DFT results

PET-OMat-S (machine-learned potential) run on Mn4P [Pm-3m, cubic] (remark: not the ground state) finished: lowest optical-branch frequency at the BZ center (negative for an imaginary mode) = -129.4 1/cm